Calculated properties

[r²SCAN] trigonal intermetallic La2Ni6Al (P-3m1, trigonal): principal component of the electric field gradient at the lanthanum site = -9.24 ×10²¹ V/m², EFG asymmetry parameter η at the La site = 0.00, magnitude of the La quadrupole coupling constant = 46.0 MHz, highest La NQR frequency = 9.87 MHz, principal component of the electric field gradient at the nickel site = -4.46 ×10²¹ V/m², EFG asymmetry parameter η at the Ni site = 0.75
[r²SCAN] tetragonal TaVGe (tantalum vanadium germanide) (P4/nmm, tetragonal): principal component of the electric field gradient at the tantalum site = -16.4 ×10²¹ V/m², EFG asymmetry parameter η at the Ta site = 0.00, magnitude of the Ta quadrupole coupling constant = 1258 MHz, highest Ta NQR frequency = 270 MHz, principal component of the electric field gradient at the vanadium site = 1.87 ×10²¹ V/m², EFG asymmetry parameter η at the V site = 0.00